DFT results

r²SCAN run on WMo2 [P-3m1], +1% biaxial strain in the (0001) plane, other dimensions held finished: average nearest-neighbour interatomic distance = 2.737 Å, minimum first-shell distance around W = 2.737 Å, first-shell W bond distance (max.) = 2.764 Å
GGA-PBEsol run on Zr2Te3 [R-3], +1.5% uniaxial strain along [0001], other dimensions held finished: average nearest-neighbour interatomic distance = 2.878 Å, minimum first-shell distance around Te = 2.865 Å, first-shell Te bond distance (max.) = 2.929 Å
rev-vdW-DF2 run on plumbous oxide [Pmn21], +1.5% biaxial strain in the (010) plane, other dimensions held finished: average nearest-neighbour interatomic distance = 2.248 Å, minimum first-shell distance around O = 2.248 Å, first-shell O bond distance (max.) = 2.390 Å
r²SCAN run on WC-type niobium(III) nitride, -4.5% biaxial strain in the (0001) plane, other dimensions held finished: average nearest-neighbour interatomic distance = 2.172 Å, minimum first-shell distance around N = 2.172 Å, first-shell N bond distance (max.) = 2.172 Å
GGA-PBE run on wurtzite indium monoantimonide, +1.6% uniaxial strain along [1-100], other dimensions held finished: average nearest-neighbour interatomic distance = 2.873 Å, minimum first-shell distance around Sb = 2.873 Å, first-shell Sb bond distance (max.) = 2.882 Å
GGA-PBEsol run on In2SSeTe, atomically thin sheet finished: average nearest-neighbour interatomic distance = 2.700 Å, thickness between the outermost atoms = 6.664 Å, lattice constant a = 3.955 Å, average distance from the In site to its first coordination shell = 2.764 Å
GGA-PBEsol run on NiCu [P-6m2], on the lattice of NiPt finished: average nearest-neighbour interatomic distance = 2.603 Å, average nearest-neighbor distance at the 12-coordinate Cu site = 2.644 Å
rev-vdW-DF2 run on stannous sulfide [Cmcm], on the lattice of SnSe finished: average nearest-neighbour interatomic distance = 2.579 Å, average nearest-neighbor distance at the 5-coordinate S site = 2.936 Å
GGA-PBEsol run on WReSSe3, atomically thin sheet finished: average nearest-neighbour interatomic distance = 2.439 Å, thickness between the outermost atoms = 3.441 Å, lattice constant a = 3.169 Å, lattice parameter b = 5.654 Å, average nearest-neighbor distance at the 6-coordinate Re site = 2.488 Å
GGA-PBE run on MgCdZnSe3 [P3m1], on the lattice of MgCdZnS3 finished: average nearest-neighbour interatomic distance = 2.437 Å, average nearest-neighbor distance at the 4-coordinate Se site = 2.468 Å
GGA-PBE run on Cs2Mn3N2Se [P6/mmm] (remark: not the ground state; doubtful) finished: average nearest-neighbour interatomic distance = 2.539 Å, cell parameter along the c axis = 7.215 Å
GGA-PBE run on NbSSe, sheet, -0.75% biaxial strain in its plane finished: average nearest-neighbour interatomic distance = 2.517 Å, thickness between the outermost atoms = 3.248 Å, minimum first-shell distance around Se = 2.614 Å, first-shell Se bond distance (max.) = 2.614 Å
LDA run on wurtzite InAs [P63mc], +2.25% shear strain between [1-100] and [11-20] finished: average nearest-neighbour interatomic distance = 2.607 Å, minimum first-shell distance around As = 2.607 Å, first-shell As bond distance (max.) = 2.619 Å
GGA-PBEsol run on BaYCuCoO5 [P4mm], +3% uniaxial strain along [100], other dimensions held (remark: doubtful: a control may not isolate what it is meant to, or may not be quite as described) finished: average nearest-neighbour interatomic distance = 2.065 Å, minimum first-shell distance around Cu = 1.928 Å, first-shell Cu bond distance (max.) = 1.978 Å
GGA-PBEsol run on NiO, sheet finished: average nearest-neighbour interatomic distance = 1.888 Å, thickness between the outermost atoms = 3.171 Å, lattice constant a = 2.669 Å, average nearest-neighbor distance at the 3-coordinate Ni site = 1.888 Å
LDA run on Cd3HgSe2Te2 [Pmm2], -3% biaxial strain in the (001) plane, other dimensions held finished: average nearest-neighbour interatomic distance = 2.629 Å, minimum first-shell distance around Te = 2.709 Å, first-shell Te bond distance (max.) = 2.720 Å
GGA-PBEsol run on Li4CoAuIn2 [R3m], on the lattice of Li4CoCuIn2 finished: average nearest-neighbour interatomic distance = 2.597 Å, average nearest-neighbor distance at the 14-coordinate Au site = 2.870 Å
GGA-PBE run on Co2NiSi6 [P-3m1], +2.4% uniaxial strain along [0001], other dimensions held finished: average nearest-neighbour interatomic distance = 2.334 Å, minimum first-shell distance around Si = 2.322 Å, first-shell Si bond distance (max.) = 2.719 Å
GGA-PBE run on AuCuFe2P2 [P-4m2], on the lattice of AuCuFe2As2 finished: average nearest-neighbour interatomic distance = 2.371 Å, average nearest-neighbor distance at the 5-coordinate P site = 2.513 Å
GGA-PBE run on HfTa2C3 [P-3m1], -3.6% biaxial strain in the (0001) plane, other dimensions held finished: average nearest-neighbour interatomic distance = 2.201 Å, minimum first-shell distance around Hf = 2.250 Å, first-shell Hf bond distance (max.) = 2.250 Å
GGA-PBE run on dicalcium nitride hydride [P-3m1], on the lattice of Ca2NF finished: average nearest-neighbour interatomic distance = 2.457 Å, average nearest-neighbor distance at the 6-coordinate H site = 2.688 Å
r²SCAN+D3(BJ) run on Mo2SSe2Te [Pm], -3% uniaxial strain along [010], other dimensions held finished: average nearest-neighbour interatomic distance = 2.505 Å, minimum first-shell distance around S = 2.402 Å, first-shell S bond distance (max.) = 2.431 Å
GGA-PBEsol run on In2Ga2Se3Te [Fmm2], +5.4% shear strain between [010] and [001] finished: average nearest-neighbour interatomic distance = 2.640 Å, minimum first-shell distance around Te = 2.639 Å, first-shell Te bond distance (max.) = 2.639 Å
GGA-PBE run on Fe3Ni5Zn2 [P4/mmm], +1.5% biaxial strain in the (001) plane, other dimensions held finished: average nearest-neighbour interatomic distance = 2.531 Å, minimum first-shell distance around Fe = 2.513 Å, first-shell Fe bond distance (max.) = 2.619 Å
GGA-PBEsol run on stannous telluride, atomically thin sheet, +1.5% uniaxial strain in its plane, at right angles to a shortest lattice vector, other dimensions held finished: average nearest-neighbour interatomic distance = 2.881 Å, thickness between the outermost atoms = 3.118 Å, minimum first-shell distance around Sn = 2.881 Å, first-shell Sn bond distance (max.) = 3.198 Å
GGA-PBE run on Sn2SSe, sheet finished: average nearest-neighbour interatomic distance = 2.659 Å, thickness between the outermost atoms = 2.812 Å, lattice constant a = 4.177 Å, lattice parameter b = 4.417 Å, average nearest-neighbor distance at the 3-coordinate Sn site = 2.759 Å
r²SCAN run on Ba3HfSn2O9 [P4/mmm], -3% biaxial strain in the (001) plane, other dimensions held finished: average nearest-neighbour interatomic distance = 2.190 Å, minimum first-shell distance around Ba = 2.847 Å, first-shell Ba bond distance (max.) = 2.896 Å
GGA-PBE run on ZnGePSb [Pmm2], on the lattice of ZnSiPSb finished: average nearest-neighbour interatomic distance = 2.422 Å, average nearest-neighbor distance at the 4-coordinate Ge site = 2.508 Å
GGA-PBEsol run on Fe2PCl, sheet, -0.5% uniaxial strain along a shortest lattice vector (remark: doubtful: the cells may differ in a second way, such as a distortion that only some of them made, so their differences needn't come from the stated change) finished: average nearest-neighbour interatomic distance = 2.292 Å, thickness between the outermost atoms = 3.133 Å, minimum first-shell distance around Fe = 2.261 Å, first-shell Fe bond distance (max.) = 2.427 Å, lateral strain ε_lat (in-plane) = 1.559 %
GGA-PBEsol run on Cd3Zn2S3Se2 [Cm], +1.12% shear strain between [001] and [010] finished: average nearest-neighbour interatomic distance = 2.407 Å, minimum first-shell distance around Se = 2.434 Å, first-shell Se bond distance (max.) = 2.627 Å
GGA-PBEsol run on wurtzite zinc monoxide [P63mc], +1.5% uniaxial strain along [11-20], other dimensions held finished: average nearest-neighbour interatomic distance = 1.979 Å, minimum first-shell distance around O = 1.979 Å, first-shell O bond distance (max.) = 1.986 Å
GGA-PBEsol run on HgBa2CdO4 [P4/mmm], on the lattice of HgBa2CuO4 finished: average nearest-neighbour interatomic distance = 2.188 Å, average nearest-neighbor distance at the 4-coordinate Cd site = 1.936 Å